r²SCAN predicts that MnRh14Pt in P4/mmm has an energy of formation of -0.06 eV/atom. r²SCAN predicts that Sr4CaFe2O6S2 in P-4m2 has a mean spins with what they induce (Fe) of 4.9 μB.